Sc<sub>4</sub>NiRu<sub>2</sub>In (#166)
functional: r2SCAN
number of 5s electrons per indium atom in filled states: 1.2
occupied In 5s band centre relative to E<sub>F</sub>: -6.41 eV
number of 5p electrons per indium atom in filled states: 2.6
occupied In 5p band centre relative to E<sub>F</sub>: -2.49 eV

Rb<sub>3</sub>CeNb<sub>2</sub>O<sub>8</sub> (#164)
functional: r2SCAN+U
number of 4d electrons per niobium atom in filled states: 2.7
occupied Nb 4d band centre relative to the VBM: -5.44 eV
number of 2p electrons per oxygen atom in filled states: 4.9
occupied O 2p band centre relative to the VBM: -4.31 eV

Ba<sub>3</sub>Ta<sub>2</sub>O<sub>8</sub> (#166)
functional: r2SCAN
number of 5p electrons per barium atom in filled states: 6.0
occupied Ba 5p band centre relative to the VBM: -10.00 eV
number of 5d electrons per tantalum atom in filled states: 2.6
occupied Ta 5d band centre relative to the VBM: -2.31 eV
number of 2p electrons per oxygen atom in filled states: 5.0
occupied O 2p band centre relative to the VBM: -1.29 eV

La<sub>4</sub>Sb<sub>2</sub>O (#139)
functional: r2SCAN+rVV10
number of 5d electrons per lanthanum atom in filled states: 2.1
occupied La 5d band centre relative to E<sub>F</sub>: -2.05 eV
number of 4f electrons per lanthanum atom in filled states: 0.2
occupied La 4f band centre relative to E<sub>F</sub>: -2.40 eV
number of 5s electrons per antimony atom in filled states: 1.5
occupied Sb 5s band centre relative to E<sub>F</sub>: -9.34 eV

La<sub>3</sub>IrAu (#63)
functional: r2SCAN
number of 5d electrons per lanthanum atom in filled states: 2.1
occupied La 5d band centre relative to E<sub>F</sub>: -2.18 eV
number of 4f electrons per lanthanum atom in filled states: 0.2
occupied La 4f band centre relative to E<sub>F</sub>: -2.22 eV
number of 5d electrons per iridium atom in filled states: 7.9
occupied Ir 5d band centre relative to E<sub>F</sub>: -2.99 eV

C<sub>10</sub>H<sub>14</sub>AuF<sub>3</sub>N<sub>5</sub>O<sub>2</sub>P (#2)
functional: r2SCAN+rVV10
number of 5d electrons per gold atom in filled states: 9.6
occupied Au 5d band centre relative to the VBM: -2.46 eV
number of 2p electrons per carbon atom in filled states: 2.6
occupied C 2p band centre relative to the VBM: -5.67 eV
number of 3p electrons per phosphorus atom in filled states: 2.4
occupied P 3p band centre relative to the VBM: -4.10 eV

Hg<sub>2</sub>Tl<sub>6</sub>Sb (#189)
functional: r2SCAN
number of 5s electrons per antimony atom in filled states: 1.6
occupied Sb 5s band centre relative to E<sub>F</sub>: -8.97 eV
number of 5p electrons per antimony atom in filled states: 3.3
occupied Sb 5p band centre relative to E<sub>F</sub>: -2.72 eV

Nb<sub>3</sub>Cr<sub>3</sub>N (#227)
functional: r2SCAN
number of 4d electrons per niobium atom in filled states: 4.0
occupied Nb 4d band centre relative to E<sub>F</sub>: -2.61 eV
number of 3d electrons per chromium atom in filled states: 5.1
occupied Cr 3d band centre relative to E<sub>F</sub>: -2.08 eV
number of 2p electrons per nitrogen atom in filled states: 4.0
occupied N 2p band centre relative to E<sub>F</sub>: -5.94 eV

ordered YIn<sub>0.5</sub>Ga<sub>4.5</sub> (#123)
functional: r2SCAN
number of 4s electrons per gallium atom in filled states: 1.2
occupied Ga 4s band centre relative to E<sub>F</sub>: -5.73 eV
number of 4p electrons per gallium atom in filled states: 1.9
occupied Ga 4p band centre relative to E<sub>F</sub>: -3.52 eV

C<sub>6</sub>H<sub>6</sub>N<sub>2</sub>S (#14)
functional: r2SCAN+rVV10
number of 3p electrons per sulfur atom in filled states: 4.4
occupied S 3p band centre relative to the VBM: -1.28 eV

BaCaAu<sub>4</sub>Bi<sub>2</sub> (#166)
functional: r2SCAN+rVV10
number of 5p electrons per barium atom in filled states: 6.0
occupied Ba 5p band centre relative to E<sub>F</sub>: -13.57 eV
number of 5d electrons per gold atom in filled states: 9.8
occupied Au 5d band centre relative to E<sub>F</sub>: -4.44 eV
number of 6s electrons per bismuth atom in filled states: 1.9
occupied Bi 6s band centre relative to E<sub>F</sub>: -11.17 eV

Fe<sub>2</sub>MnGa (#71)
functional: r2SCAN
number of 3d electrons per iron atom in filled states: 6.7
occupied Fe 3d band centre relative to E<sub>F</sub>: -2.46 eV
number of 3d electrons per manganese atom in filled states: 5.8
occupied Mn 3d band centre relative to E<sub>F</sub>: -2.26 eV
number of 4s electrons per gallium atom in filled states: 1.3
occupied Ga 4s band centre relative to E<sub>F</sub>: -7.43 eV

La<sub>3</sub>SbO<sub>7</sub> (#2)
functional: r2SCAN
number of 5d electrons per lanthanum atom in filled states: 1.1
occupied La 5d band centre relative to the VBM: -1.91 eV
number of 4f electrons per lanthanum atom in filled states: 0.2
occupied La 4f band centre relative to the VBM: -0.97 eV
number of 5s electrons per antimony atom in filled states: 0.7
occupied Sb 5s band centre relative to the VBM: -7.35 eV

KBiHgF<sub>6</sub> (#163)
functional: r2SCAN
number of 3p electrons per potassium atom in filled states: 6.0
occupied K 3p band centre relative to the VBM: -10.38 eV
number of 6s electrons per bismuth atom in filled states: 1.9
occupied Bi 6s band centre relative to the VBM: -7.06 eV
number of 6p electrons per bismuth atom in filled states: 0.9
occupied Bi 6p band centre relative to the VBM: -3.72 eV

Am<sub>3</sub>CmZr<sub>4</sub>O<sub>14</sub> (#166)
functional: r2SCAN
number of 6d electrons per americium atom in filled states: 1.1
occupied Am 6d band centre relative to the VBM: -4.70 eV
number of 5f electrons per americium atom in filled states: 6.3
occupied Am 5f band centre relative to the VBM: -0.87 eV
per-atom curium 6d orbital population (occupied states): 1.1
centre of the filled Cm 6d band with respect to the valence band maximum: -4.65 eV

Pd<sub>8</sub>GeBi<sub>2</sub> (#12)
functional: r2SCAN
number of 4d electrons per palladium atom in filled states: 9.4
occupied Pd 4d band centre relative to E<sub>F</sub>: -2.78 eV
number of 4s electrons per germanium atom in filled states: 1.4
occupied Ge 4s band centre relative to E<sub>F</sub>: -9.60 eV
number of 4p electrons per germanium atom in filled states: 2.7
occupied Ge 4p band centre relative to E<sub>F</sub>: -4.25 eV

ErCl<sub>3</sub> (#12)
functional: r2SCAN+rVV10
number of 5d electrons per erbium atom in filled states: 1.7
number of 3p electrons per chlorine atom in filled states: 5.4
occupied Cl 3p band centre relative to the VBM: -1.23 eV

Zr<sub>6</sub>Cu<sub>5</sub>Ga (#71)
functional: r2SCAN
number of 4d electrons per zirconium atom in filled states: 3.2
occupied Zr 4d band centre relative to E<sub>F</sub>: -2.02 eV
number of 3d electrons per copper atom in filled states: 9.6
occupied Cu 3d band centre relative to E<sub>F</sub>: -3.35 eV
number of 4s electrons per gallium atom in filled states: 1.2
occupied Ga 4s band centre relative to E<sub>F</sub>: -6.86 eV

Ta<sub>2</sub>CAs (#160)
functional: r2SCAN
number of 4p electrons per arsenic atom in filled states: 3.6
occupied As 4p band centre relative to E<sub>F</sub>: -4.62 eV

Pt<sub>15</sub>ZnSn<sub>4</sub> (#123)
functional: r2SCAN
number of 5p electrons per tin atom in filled states: 2.5
occupied Sn 5p band centre relative to E<sub>F</sub>: -5.32 eV

K3Sr2OsO6 (C2/m)
functional: r2SCAN
number of 3p electrons per potassium atom in filled states: 5.9
occupied K 3p band centre relative to the VBM: -13.99 eV
number of 5d electrons per osmium atom in filled states: 5.3
occupied Os 5d band centre relative to the VBM: -3.99 eV
number of 2p electrons per oxygen atom in filled states: 5.2
occupied O 2p band centre relative to the VBM: -2.89 eV

Sc<sub>2</sub>Ni<sub>3</sub>CuSi<sub>4</sub> (#115)
functional: r2SCAN
number of 3d electrons per scandium atom in filled states: 1.9
occupied Sc 3d band centre relative to E<sub>F</sub>: -2.26 eV
number of 3d electrons per nickel atom in filled states: 8.9
occupied Ni 3d band centre relative to E<sub>F</sub>: -2.63 eV
number of 3d electrons per copper atom in filled states: 9.7
occupied Cu 3d band centre relative to E<sub>F</sub>: -3.96 eV

LaZrNi<sub>10</sub> (#47)
functional: r2SCAN
number of 3d electrons per nickel atom in filled states: 8.8
occupied Ni 3d band centre relative to E<sub>F</sub>: -2.04 eV

AgBSe<sub>2</sub> (#8)
functional: r2SCAN+rVV10
number of 4d electrons per silver atom in filled states: 9.8
occupied Ag 4d band centre relative to the VBM: -3.72 eV
number of 2p electrons per boron atom in filled states: 2.3
number of 4p electrons per selenium atom in filled states: 4.4
occupied Se 4p band centre relative to the VBM: -3.27 eV

LaPdZn<sub>6</sub> (#123)
functional: r2SCAN
number of 5d electrons per lanthanum atom in filled states: 2.9
occupied La 5d band centre relative to E<sub>F</sub>: -1.89 eV
number of 4f electrons per lanthanum atom in filled states: 0.2
occupied La 4f band centre relative to E<sub>F</sub>: -1.42 eV
number of 4d electrons per palladium atom in filled states: 9.6
occupied Pd 4d band centre relative to E<sub>F</sub>: -3.26 eV

Mn<sub>2</sub>FeGeN (#123)
functional: r2SCAN
number of 4p electrons per germanium atom in filled states: 3.4
occupied Ge 4p band centre relative to E<sub>F</sub>: -3.75 eV
number of 2p electrons per nitrogen atom in filled states: 4.4
occupied N 2p band centre relative to E<sub>F</sub>: -6.40 eV

SrIn<sub>2</sub>Bi<sub>2</sub> (#63)
functional: r2SCAN+rVV10
number of 5s electrons per indium atom in filled states: 1.3
occupied In 5s band centre relative to E<sub>F</sub>: -4.54 eV
number of 5p electrons per indium atom in filled states: 1.7
number of 6s electrons per bismuth atom in filled states: 1.8
occupied Bi 6s band centre relative to E<sub>F</sub>: -10.65 eV
number of 6p electrons per bismuth atom in filled states: 3.7

Na<sub>2</sub>CoCl<sub>4</sub> (#62)
functional: r2SCAN+U
number of 3d electrons per cobalt atom in filled states: 7.2
occupied Co 3d band centre relative to the VBM: -2.64 eV
number of 3p electrons per chlorine atom in filled states: 5.7
occupied Cl 3p band centre relative to the VBM: -1.55 eV

CrRhO<sub>4</sub> (#65)
functional: r2SCAN+U
number of 3d electrons per chromium atom in filled states: 4.0
occupied Cr 3d band centre relative to E<sub>F</sub>: -3.20 eV
number of 4d electrons per rhodium atom in filled states: 6.9
occupied Rh 4d band centre relative to E<sub>F</sub>: -3.50 eV
number of 2p electrons per oxygen atom in filled states: 4.8
occupied O 2p band centre relative to E<sub>F</sub>: -4.05 eV

C<sub>3</sub>H<sub>8</sub>ON<sub>2</sub> (#18)
functional: r2SCAN+rVV10
number of 2p electrons per carbon atom in filled states: 2.7
occupied C 2p band centre relative to the VBM: -5.30 eV
number of 1s electrons per hydrogen atom in filled states: 0.7
occupied H 1s band centre relative to the VBM: -5.91 eV
number of 2p electrons per oxygen atom in filled states: 4.8
occupied O 2p band centre relative to the VBM: -2.79 eV

Al<sub>2</sub>SbTe<sub>4</sub> (#126)
functional: r2SCAN+rVV10
number of 3p electrons per aluminum atom in filled states: 1.8
number of 5s electrons per antimony atom in filled states: 1.9
occupied Sb 5s band centre relative to the VBM: -8.48 eV
number of 5p electrons per antimony atom in filled states: 2.8
occupied Sb 5p band centre relative to the VBM: -2.90 eV
number of 5s electrons per tellurium atom in filled states: 1.7

weberite-type Ba<sub>2</sub>U<sub>2</sub>O<sub>7</sub>
functional: r2SCAN+U
number of 5p electrons per barium atom in filled states: 5.9
occupied Ba 5p band centre relative to the VBM: -11.76 eV
number of 6d electrons per uranium atom in filled states: 1.6
occupied U 6d band centre relative to the VBM: -3.96 eV
number of 5f electrons per uranium atom in filled states: 2.6
occupied U 5f band centre relative to the VBM: -1.63 eV